Simulation summary

| formula | system | functional | remark | result |
|---|---|---|---|---|
| hydroxylated (0001) slab of wurtzite ZnO (bridging OH: 5.6 nm⁻²) | N atom (bonded to 2 C and Si, and to Zn of the surface; one of 2 alike) of intact adsorbed SiMe2(NMe2)2, surface coverage 0.92 nm⁻² | r2SCAN+rVV10 | the slab has an unscreened polarization field; a bond of the surface opens | shortest bond length N-C 1.47 Å; longest bond length N-C 1.48 Å; bond length N-Si 1.88 Å; bond length N-Zn (to the surface) 2.11 Å; height above the adsorbate-free surface's top heavy atom 0.9 Å |
| bare, unpassivated (110) GaAs | N atom (bonded to 2 C and Ti; one of 2 alike) of intact adsorbed Ti(NMe2)4, surface coverage 0.74 nm⁻² | r2SCAN+rVV10 | - | shortest bond length N-C 1.45 Å; longest bond length N-C 1.46 Å; bond length N-Ti 1.94 Å; height above the adsorbate-free surface's top heavy atom 4.0 Å |
| bare Mo(110) | N atom (in C8H20N2Si; bonded to 2 C and Si, and to Mo of the surface) of reacted SiH2(NEt2)2 (split into C8H21N2Si (on Mo) and H (on Mo)), coverage 0.65 per nm² | r2SCAN+rVV10 | other products may be lower | shortest bond length N-C 1.48 Å; longest bond length N-C 1.49 Å; bond length N-Si 1.86 Å; bond length N-Mo (to the surface) 2.22 Å; height above the adsorbate-free surface's top heavy atom 2.3 Å |
| OH-terminated anatase TiO$_2$(001) (4.7 terminal OH nm⁻²) | N atom (in C6H18N3O3Ti; bonded to 2 C and Ti; one of 3 alike) of the adsorbed product of the step O-Ti(NMe2)3* + O3 → O-Ti(NMe2)2(NMeCH2-OOOH)* (earlier: Ti(NMe2)4 binds at O-H and loses NMe2 as HNMe2), surface coverage 0.78 nm⁻² | r2SCAN+rVV10 | the real surface's full reconstruction is left out; the product may have lower forms | shortest bond length N-C 1.39 Å; longest bond length N-C 1.46 Å; bond length N-Ti 1.94 Å; height above the adsorbate-free surface's top heavy atom 2.2 Å |